DFT results

* Na₃NbS₂Se₂ (space group Fmm2): DFT-PBEsol electron effective mass 1.32 m_e
* aurous bromide (space group I4₁/amd), on the lattice of AuCl: DFT-PBEsol electron effective mass 0.10 m_e
* Mg3HfZr2N6 (space group C2/m): r2SCAN+D3(BJ)-ATM (remark: doubtful) electron effective mass 0.37 m_e
* Ga5AlN6 (space group Cmmm): DFT-PBEsol electron effective mass 0.23 m_e